In3AlAs4 [P-43m], interstitial Si, an ordered alloy; DD-RSH-CAM (remark: the guest may have taken a host atom's site); closest silicon–arsenic distance, charge state +4: 2.37 angstrom
zinc-blende gallium arsenide, Si_i; DFT (r2SCAN) (remark: the guest may have taken a host atom's site); closest silicon–arsenic distance, charge state 0: 2.35 angstrom